* the reaction RhF6(g) + 2 NH3(g) → Rh(s) + N2(g) + 6 HF(g): ωB97M(2) with measured sublimation enthalpies (remark: the same calculation in ωB97M-V missed its lab check) reaction enthalpy ΔH at T = 298 K -8.72 eV
* the reaction 2 MoOF4(g) + 2 NH3(g) → Mo(s) + MoO2F2(g) + N2(g) + 6 HF(g): ωB97M-V with measured sublimation enthalpies (remark: this method missed its lab check) reaction enthalpy ΔH at T = 298 K 1.44 eV
* reaction of gaseous Ta(CH3O)5 with 2/3 Si3H8(g) to give solid TaSi2, 5 CO(g) and 61/6 H2(g): ωB97M-V with measured sublimation enthalpies and rev-vdW-DF2's formation energy of the solid (remark: this method missed its lab check) reaction enthalpy ΔH at T = 298 K 6.82 eV
* the reaction Ru(CH2CHCHCH2)(PhEt)(g) + 8/7 chd(g) → Ru(s) + PhEt(g) + 38/21 C6H6(g) + 15/7 H2(g), PhEt: ethylbenzene, chd: 1,3-cyclohexadiene: ωB97M(2) with measured sublimation enthalpies (remark: the same calculation in ωB97M-V missed its lab check) reaction enthalpy ΔH at T = 298 K -1.07 eV
* reaction IrCl(CO)3(g) → Ir(s) + 1/2 Cl2(g) + 3 CO(g): ωB97M-V with measured sublimation enthalpies (remark: this method missed its lab check) reaction enthalpy ΔH at T = 298 K 2.01 eV
* reaction 2/3 Ru3(CO)12(g) + 9 SiH2Cl2(g) → Ru2Si3(s) + 6 SiHCl3(g) + 8 CO(g) + 6 H2(g): ωB97M-V with measured sublimation enthalpies and rev-vdW-DF2's formation energy of the solid (remark: this method missed its lab check) reaction enthalpy ΔH at T = 298 K -0.94 eV
* reaction Ni(Me-amd)2(g) + SiH2I2(g) → NiSi(s) + 2 HMe-amd(g) + I2(g), HMe-amd: N,N'-dimethylacetamidine, Me-amd: N,N'-dimethylacetamidinate: CCSD(T) with measured sublimation enthalpies and rev-vdW-DF2's formation energy of the solid reaction enthalpy ΔH at T = 298 K -0.65 eV
* reaction 2 Ni(Me-amd)2(g) + SiH2Cl2(g) → Ni2Si(s) + 3 HMe-amd(g) + CH3NCCH2(g) + HCN(g) + 2 HCl(g), HMe-amd: N,N'-dimethylacetamidine, Me-amd: N,N'-dimethylacetamidinate: CCSD(T) with measured sublimation enthalpies and rev-vdW-DF2's formation energy of the solid reaction enthalpy ΔH at T = 298 K 1.10 eV
* reaction 2 TaBr5(g) + 11 Al(CH3)3(g) → Ta2Al(s) + 10 Al(CH3)2Br(g) + 13 CH3(g): ωB97M(2) with measured sublimation enthalpies and rev-vdW-DF2's formation energy of the solid (remark: the same calculation in ωB97M-V missed its lab check) reaction enthalpy ΔH at T = 298 K 17.39 eV
* reaction Ni(iPr-dad)2(g) + Si2H6(g) → NiSi2(s) + iPr-dad(g) + CH3CHCH2(g) + CH2CCH2(g) + 2 HCN(g) + 5 H2(g), iPr-dad: 1,4-diisopropyl-1,4-diazabutadiene: ωB97M(2) with measured sublimation enthalpies and rev-vdW-DF2's formation energy of the solid (remark: the same calculation in ωB97M-V missed its lab check) reaction enthalpy ΔH at T = 298 K 3.74 eV
* reaction Nb(N(CH3)2)5(g) + 19/2 SiH2Cl2(g) → NbSi2(s) + 4 SiHCl3(g) + 7/2 SiCl2(g) + 5 HCN(g) + 10 H2(g) + 5 CH4(g): ωB97M-V with measured sublimation enthalpies and rev-vdW-DF2's formation energy of the solid (remark: this method missed its lab check) reaction enthalpy ΔH at T = 298 K 7.26 eV
* reaction MoH2Cp2(g) + 5 SiH2Cl2(g) → MoSi2(s) + 3 SiCl2(g) + 5 C2H2(g) + 4 H2(g) + 4 HCl(g): CCSD(T) with measured sublimation enthalpies and rev-vdW-DF2's formation energy of the solid reaction enthalpy ΔH at T = 298 K 14.86 eV